DFT-PBEsol gives Zn2HgSeTe2 (P3m1, trigonal) ((0001) plane strained biaxially by -1.2%) a lowest optical phonon at the zone centre (negative if imaginary) of 23.14 cm⁻¹. MACE-MPA-0 (machine-learned potential) gives TiSiC2 (P3m1, trigonal) ((11-20) plane strained biaxially by -0.8%) a lowest optical phonon at the zone centre (negative if imaginary) of 189.4 cm⁻¹.